Task: estimate the r²SCAN result for MnNb2 (space group I4/mmm, #139).
Answer: plasma frequency 5.63 eV, Fermi velocity vF (rms) 6.32 ×10⁵ m/s, bulk resistivity × electron mean free path 10.4 ×10⁻¹⁶ Ω m², minimum plasma energy ħω_p 4.58 eV, Drude plasma energy (maximum over directions) 6.09 eV and ρ0λ along the best axis 8.89 ×10⁻¹⁶ Ω m²

Q: What does r²SCAN give for La3RhIn2Al3 (space group P-62m)?
A: The plasma frequency is 2.47 eV, the Fermi velocity vF (rms) is 3.08 ×10⁵ m/s, the bulk resistivity × electron mean free path is 27.9 ×10⁻¹⁶ Ω m², the minimum plasma energy ħω_p is 1.82 eV, the Drude plasma energy (maximum over directions) is 2.74 eV and the ρ0λ along the best axis is 22.5 ×10⁻¹⁶ Ω m².

Q: What does r²SCAN give for Rh2SnSr6 (space group Immm, #71)?
A: The plasma frequency is 1.64 eV, the Fermi velocity vF (rms) is 3.32 ×10⁵ m/s, the bulk resistivity × electron mean free path is 69.2 ×10⁻¹⁶ Ω m², the minimum plasma energy ħω_p is 1.09 eV, the Drude plasma energy (maximum over directions) is 2.30 eV and the ρ0λ along the best axis is 39.7 ×10⁻¹⁶ Ω m².

Task: estimate the r²SCAN result for CoCuMg (space group Imma, #74).
Answer: plasma frequency 2.43 eV, Fermi velocity vF (rms) 2.37 ×10⁵ m/s, bulk resistivity × electron mean free path 22.0 ×10⁻¹⁶ Ω m², minimum plasma energy ħω_p 1.70 eV, Drude plasma energy (maximum over directions) 3.02 eV and ρ0λ along the best axis 15.3 ×10⁻¹⁶ Ω m²

Task: estimate the r²SCAN result for Rh5Ti (space group Cmmm, #65).
Answer: plasma frequency 5.15 eV, Fermi velocity vF (rms) 3.62 ×10⁵ m/s, bulk resistivity × electron mean free path 7.60 ×10⁻¹⁶ Ω m², minimum plasma energy ħω_p 4.05 eV, Drude plasma energy (maximum over directions) 5.73 eV and ρ0λ along the best axis 6.42 ×10⁻¹⁶ Ω m²

Task: estimate the r²SCAN result for CaLa3Ru (space group Cm, #8).
Answer: plasma frequency 1.72 eV, Fermi velocity vF (rms) 2.16 ×10⁵ m/s, bulk resistivity × electron mean free path 39.7 ×10⁻¹⁶ Ω m², minimum plasma energy ħω_p 1.50 eV, Drude plasma energy (maximum over directions) 1.89 eV and ρ0λ along the best axis 36.4 ×10⁻¹⁶ Ω m²

Task: estimate the r²SCAN result for AgAu4MgZn2 (space group R-3m, #166).
Answer: plasma frequency 7.89 eV, Fermi velocity vF (rms) 12.2 ×10⁵ m/s, bulk resistivity × electron mean free path 10.1 ×10⁻¹⁶ Ω m², minimum plasma energy ħω_p 6.94 eV, Drude plasma energy (maximum over directions) 8.33 eV and ρ0λ along the best axis 9.33 ×10⁻¹⁶ Ω m²

Q: What does r²SCAN give for NSc3Zn (space group Cmcm, #63)?
A: The plasma frequency is 2.67 eV, the Fermi velocity vF (rms) is 2.75 ×10⁵ m/s, the bulk resistivity × electron mean free path is 21.0 ×10⁻¹⁶ Ω m², the minimum plasma energy ħω_p is 1.44 eV, the Drude plasma energy (maximum over directions) is 3.73 eV and the ρ0λ along the best axis is 12.1 ×10⁻¹⁶ Ω m².

Q: What does r²SCAN give for CrGaO6Rh (space group P42nm, #102)?
A: The plasma frequency is 1.45 eV, the Fermi velocity vF (rms) is 1.71 ×10⁵ m/s, the bulk resistivity × electron mean free path is 42.9 ×10⁻¹⁶ Ω m², the minimum plasma energy ħω_p is 1.23 eV, the Drude plasma energy (maximum over directions) is 1.80 eV and the ρ0λ along the best axis is 28.7 ×10⁻¹⁶ Ω m².

Q: What does r²SCAN give for HfIrRhTi (space group F-43m, #216)?
A: The plasma frequency is 5.76 eV, the Fermi velocity vF (rms) is 4.44 ×10⁵ m/s and the bulk resistivity × electron mean free path is 6.85 ×10⁻¹⁶ Ω m².

Task: estimate the r²SCAN+rVV10 result for NaCl-type AsLa.
Answer: plasma frequency 0.31 eV and Fermi velocity vF (rms) 2.77 ×10⁵ m/s

Q: What does r²SCAN+rVV10 give for Ga4Hg3I4 (space group C2/m, #12)?
A: The plasma frequency is 0.37 eV, the Fermi velocity vF (rms) is 2.58 ×10⁵ m/s, the bulk resistivity × electron mean free path is 994 ×10⁻¹⁶ Ω m², the minimum plasma energy ħω_p is 0.27 eV, the Drude plasma energy (maximum over directions) is 0.50 eV and the ρ0λ along the best axis is 598 ×10⁻¹⁶ Ω m².

Q: What does r²SCAN give for Ga2GeNi9 (space group P4/mmm, #123)?
A: The plasma frequency is 2.72 eV, the Fermi velocity vF (rms) is 2.41 ×10⁵ m/s, the bulk resistivity × electron mean free path is 18.8 ×10⁻¹⁶ Ω m², the minimum plasma energy ħω_p is 2.47 eV, the Drude plasma energy (maximum over directions) is 2.84 eV and the ρ0λ along the best axis is 17.4 ×10⁻¹⁶ Ω m².

Q: What does r²SCAN give for Al2HfZr (space group P4/mmm, #123)?
A: The plasma frequency is 5.06 eV, the Fermi velocity vF (rms) is 5.33 ×10⁵ m/s, the bulk resistivity × electron mean free path is 10.6 ×10⁻¹⁶ Ω m², the minimum plasma energy ħω_p is 4.82 eV, the Drude plasma energy (maximum over directions) is 5.18 eV and the ρ0λ along the best axis is 10.0 ×10⁻¹⁶ Ω m².

Task: estimate the r²SCAN result for NbNiRhZn (space group I-4m2).
Answer: plasma frequency 1.83 eV, Fermi velocity vF (rms) 2.41 ×10⁵ m/s, bulk resistivity × electron mean free path 52.3 ×10⁻¹⁶ Ω m², minimum plasma energy ħω_p 1.39 eV, Drude plasma energy (maximum over directions) 2.01 eV and ρ0λ along the best axis 47.3 ×10⁻¹⁶ Ω m²

Q: What does r²SCAN give for Au2Sn2Zn (space group P21/m, #11)?
A: The plasma frequency is 6.65 eV, the Fermi velocity vF (rms) is 9.94 ×10⁵ m/s, the bulk resistivity × electron mean free path is 11.7 ×10⁻¹⁶ Ω m², the minimum plasma energy ħω_p is 5.91 eV, the Drude plasma energy (maximum over directions) is 7.15 eV and the ρ0λ along the best axis is 10.4 ×10⁻¹⁶ Ω m².